Calculated properties

- NbC in Fm-3m, Na migration by the vacancy mechanism, on Nb's site, paired with a vacancy of Nb: optB86b-vdW on r²SCAN geometries (remark: the same calculation in r2SCAN missed its lab check; an upper bound) activation energy of diffusion at a fixed vacancy concentration 4.61 eV
- hydroxylated monoclinic HfO2(-111), with 2.3 terminal OH, 2.3 bridging OH and 2.3 H2O per nm², reaction O-H* + Hf(NMe2)4 → O-Hf(NMe2)3* + HNMe2 (first ligand exchange), 1.31 nm² supercell: r²SCAN+rVV10 (remark: not checked against measurements) ΔE from infinitely separated reactants to infinitely separated products -2.41 eV, overall reaction energy at the most favourable site found (isolated reactants → isolated products) -3.02 eV, relative energy of the adsorbed product state before desorption (separated reactants = 0) -2.99 eV, ΔE for desorption of the volatile product 0.58 eV